crystal  symmetry  theory  result
tetragonal SnCs2BrI5  I4mm, #107  DFT-PBEsol  average volume per atom 41.9 Å3/atom
rhombohedral ordered Ge0.4Si0.6  R-3m, #166  DFT-PBEsol  directional harmonic mean hole mass ⟨1/mh*⟩⁻¹ 0.162 mₑ